- Tb2OSeF2 (P63/m): DFT (r2SCAN) low-frequency dielectric constant 13.4
- BaLaAgTe$_3$ (P2$_1$/m, no. 11): r2SCAN and r2SCAN+rVV10 low-frequency dielectric constant 13.6